Calculated properties

crystal	case	functional	remark	result
amorphous SiO2 surface with OH at an areal density of 4.1 nm⁻²	F atom (in F2Si; bonded to Si; one of 2 alike) of reacted SiF2 (inserted into a surface Si-O bond), coverage 0.69 per nm²	r²SCAN ΔSCF on r²SCAN+rVV10 geometries	its lab check passed, but had no case like this; one small patch, and a learned potential made the glass; the surface is metastable, as it has a lower form; other products may be lower	fluorine 1s ionisation energy referred to the adsorbate-free surface's vacuum level after calibration against a single measured line 692.34 eV
bare α-Al2O3(0001)	F atom (bonded to C, and to Al of the surface) of intact adsorbed CF3COOH, coverage 0.73 per nm²	HSE06 ΔSCF on r²SCAN+rVV10 geometries	its lab check passed, but had no case like this; at best metastable, as a reacted form is lower; a bond of the surface opens	fluorine 1s ionisation energy referred to the adsorbate-free surface's vacuum level after calibration against a single measured line 693.27 eV
TaN(100) (cubic, clean, distorted)	F atom (bonded to Mo; 2.1 Å above the adsorbate-free surface's top heavy atom) of intact adsorbed MoF6, coverage 0.65 per nm²	r²SCAN ΔSCF on r²SCAN+rVV10 geometries	its lab check passed, but had no case like this; the thin slab distorts; the surface is metastable, as it has a lower form; the slab is probably too thin, so it may be 0.4 eV off; at best metastable, as a reacted form is lower	F 1s core-level binding energy relative to EF (calibrated against one experimental peak) 683.39 eV
clean monoclinic HfO2(-111) surface	F atom (in C4F5; bonded to C, and to Hf of the surface) of reacted hexafluorobutadiene (split into C4F5 (on Hf and O) and F (on Hf)), coverage 0.76 per nm²	HSE06 ΔSCF on r²SCAN+rVV10 geometries	its lab check passed, but had no case like this; other products may be lower	fluorine 1s ionisation energy referred to the adsorbate-free surface's vacuum level after calibration against a single measured line 692.97 eV
H–Si(111) (one Si–H bond per top-layer atom)	F atom (bonded to Si of the surface; one of 2 alike) of reacted F2 (split into 2 × F (on Si)), coverage 0.87 per nm²	PBEsol ΔSCF on r²SCAN+rVV10 geometries	other products may be lower	fluorine 1s ionisation energy referred to the adsorbate-free surface's vacuum level after calibration against a single measured line 690.19 eV
bare Mo(110)	F atom (bonded to 3 Mo of the surface) of reacted SiF4 (split into F3Si (on Mo) and F (on Mo)), coverage 0.89 per nm²	PBEsol ΔSCF on r²SCAN+rVV10 geometries	its lab check passed, but had no case like this; other products may be lower	F 1s core-level binding energy relative to EF (calibrated against one experimental peak) 684.73 eV